First-principles data

PET-OMat-S+D3(BJ) (machine-learned potential) predicts that WMoS2Se2 (#26) has a lowest ω_opt(Γ) (< 0 if imaginary) of 23.84 cm-1.